Simulation summary

1. LaCoAs2 (lanthanum cobalt arsenide) [#139], neutral As vacancy (4-fold site), 32-atom cell: DFT (r2SCAN) (remark: doubtful: the cells may differ in a second way, such as a distortion that only some of them made, so their differences needn't come from the stated change) D(E) averaged from about 0.4 eV below to about 0.4 eV above E_F 0.499 states/eV per atom